{"formula": "Co3Al2B2 (cobalt aluminum boride)", "sg": "Cmmm", "xc": "r²SCAN", "maximum magnetic moment on an individual atom [μ_B]": 0.84, "magnetisation μ0M [T]": 0.39, "magnitude of the spin polarisation of the Fermi-level density of states [%]": 6, "ferromagnetic stabilization energy relative to the lowest competing magnetic order [meV per magnetic atom]": 21}
{"formula": "MnFeSi", "sg": "Pnma", "xc": "r²SCAN", "maximum magnetic moment on an individual atom [μ_B]": 3.14, "magnetisation μ0M [T]": 1.60, "magnitude of the spin polarisation of the Fermi-level density of states [%]": 42, "ferromagnetic stabilization energy relative to the lowest competing magnetic order [meV per magnetic atom]": 129}